Q: What does r²SCAN+rVV10 give for an unsupported w-ZnO(10-10) film (P6_3mc, 6 cation layers) (both in-plane lattice parameters strained by +2%, bare faces) (remark: not checked against measurements)?
A: The CN_eff (cation layer 1 from the surface, two-face average) is 3.4, the CN_eff (cation layer 2 from the surface, two-face average) is 4.0 and the CN_eff (cation layer 3 from the surface, two-face average) is 4.0.